{"formula": "InZn₅Zr₆(001)", "sg": "Immm, No. 71", "case": "19.6 Å thick", "xc": "r2SCAN+SOC", "DOS within ~0.2 eV of EF [states/eV per atom]": 0.737}
{"formula": "MoWTa", "sg": "I4mm, No. 107", "xc": "HSE06 hybrid DFT", "DOS within ~0.2 eV of EF [states/eV per atom]": 0.329, "Fermi-surface average of vF [10⁵ m/s]": 8.623}
{"formula": "PtSc₆Se₂(101̄0)", "sg": "P6̄2m, No. 189", "case": "19.4 Å thick", "xc": "r2SCAN meta-GGA", "DOS within ~0.2 eV of EF [states/eV per atom]": 1.022}
{"formula": "NiFe₂Mn(112̄0)", "sg": "P6̄m2, No. 187", "case": "6.1 Å thick", "xc": "DFT (PBEsol)", "remark": "doubtful", "DOS within ~0.2 eV of EF [states/eV per atom]": 1.220, "electron spin polarization in an energy window around EF [%]": -15.07, "highest spin moment of any atom [μ_B]": 2.707}
{"formula": "Mo2RhNi", "sg": "Pmmm", "xc": "TASK", "DOS within ~0.2 eV of EF [states/eV per atom]": 0.695, "Fermi-surface average of vF [10⁵ m/s]": 3.873}
{"formula": "GaPtCoMn", "sg": "F4̄3m, No. 216", "xc": "MS1", "DOS within ~0.2 eV of EF [states/eV per atom]": 0.255, "Fermi-surface average of vF [10⁵ m/s]": 6.963, "electron spin polarization in an energy window around EF [%]": 61.78, "highest spin moment of any atom [μ_B]": 3.512}
{"formula": "Nb₂TaTiN₄(110)", "sg": "P4mm, No. 99", "case": "8.6 Å thick", "xc": "HSE06 hybrid DFT", "DOS within ~0.2 eV of EF [states/eV per atom]": 0.318}
{"formula": "RhRu₅Ta₆", "case": "slab cut parallel to the (100) plane, thickness ≈ 12 Å, indexed as {110} in the underlying tetragonal cell, Mn substituted for the outermost Ru", "xc": "DFT (PBEsol)", "DOS within ~0.2 eV of EF [states/eV per atom]": 1.037, "electron spin polarization in an energy window around EF [%]": -9.96, "highest spin moment of any atom [μ_B]": 3.184}